Calculated properties

Within DFT-r2SCAN, Zr2RuPt3Si4 (P-4m2) (remark: metallic, and in good metals electrons carry most of the heat) is found to have a bulk/shear modulus ratio of 2.72, a longitudinal elastic wave velocity (vl) of 5.36 km/s, a S-wave velocity VS of 2.66 km/s, an average sound speed v_avg of 2.99 km/s, a characteristic Debye temperature Θ of 353 K and a lower limit of lattice thermal conductivity of 0.94 W/mK.